DFT results

- ZnSrBa (I4mm, No. 107), (0 0 1) surface plane, terminated by Sr over Zn: r2SCAN work function φ 2.77 eV
- Ga3Ni2 (P-3m1, No. 164), (10-10) surface plane, terminated by Ga over NiGa: r2SCAN work function φ 4.31 eV
- SnIn3Pd4Ba2 (P-4m2, No. 115), (0 0 1) surface plane, terminated by Pd over InSn: r2SCAN work function φ 4.36 eV
- MoMnAs2 (Pmn21), (010) surface, ending in As over MoMn: r2SCAN work function φ 5.13 eV
- Zn4RhNiLa2 (Amm2, No. 38), (0 1 0) surface plane, terminated by Zn4RhNiLa2 over Zn4RhNiLa2: r2SCAN work function φ 3.36 eV
- AlGa3 (Cmmm, No. 65), (0 1 0) surface plane, terminated by GaAl over 2 Ga: r2SCAN work function φ 4.32 eV
- ZrNb5C5 (C2/m), (001) surface, ending in Nb over NbC: r2SCAN work function φ 3.01 eV
- PtMgNd (P-62m, No. 189), (11-20) surface plane, terminated by 2 Mg over 3 Pt: r2SCAN work function φ 3.39 eV
- IrMgP (P21/c, No. 14), (0 0 1) surface plane, terminated by P over Mg: r2SCAN work function φ 4.68 eV
- InAu2Sc (Fm-3m, No. 225), (1 1 1) surface plane, terminated by In over Au: r2SCAN work function φ 4.38 eV
- Bi2MnCa (P4/nmm, No. 129), (0 0 1) surface plane, terminated by Ca over Bi: r²SCAN+rVV10 work function φ 2.19 eV
- InAu2Th (Fm-3m, No. 225), (1 1 1) surface plane, terminated by Au over Th: r2SCAN work function φ 4.17 eV
- Ti3MnMg2S8 (R-3m, No. 166), (01-12) surface plane, terminated by Mg over 2 S: r2SCAN work function φ 4.11 eV
- SnTi2Sc (Cmcm, No. 63), (1 1 0) surface plane, terminated by Sc over Sn: r2SCAN work function φ 3.30 eV
- Ba4InIr3O12 (C2/m), (001) surface, ending in In over O: r2SCAN work function φ 4.88 eV
- In6Ni3La (Pmmn, No. 59), (0 1 1) surface plane, terminated by La over In: r2SCAN work function φ 3.62 eV
- Ba3CaIr2O9 (P-3m1), (0001) surface, ending in half a plane of Ca over Ba: r2SCAN work function φ 1.89 eV
- Ir4NiY2Si3 (P-4m2, No. 115), (1 1 2) surface plane, terminated by IrSi over Y2NiIr2Si: r2SCAN work function φ 4.44 eV
- Bi2Ca2Ba2O (I4/mmm, No. 139), (1 0 0) surface plane, terminated by Bi2Ca2Ba2O over Bi2Ca2Ba2O: r²SCAN+rVV10 work function φ 3.02 eV
- Fe3Ge4 (C2/m, No. 12), (0 1 0) surface plane, terminated by Fe3Ge4 over Fe3Ge4: r2SCAN work function φ 4.53 eV
- enargite (Cu3AsS4), (0 1 0) surface plane, terminated by CuAsS2 over Cu2S2: r2SCAN work function φ 5.61 eV
- Au3LaGe (Cm, No. 8), (0 0 1) surface plane, terminated by Au over La: r2SCAN work function φ 4.18 eV
- CrP2 (C2/m, No. 12), (1 0 0) surface plane, terminated by P over P and Cr: r2SCAN work function φ 4.68 eV
- Pt6Ca2B (Fm-3m, No. 225), (1 1 0) surface plane, terminated by 2 Pt over Ca2Pt2B: r2SCAN work function φ 4.18 eV